First-principles data

According to hybrid DFT (HSE06), the (10-11) facet of WN2 in #181 (slab thickness = 11.9 Å) has an ionization potential of 5.15 eV.

According to HLE16, a (001) film of CaO2 (about 14 Å thick, with Mg for the outermost Ca) has an ionization potential of 6.45 eV.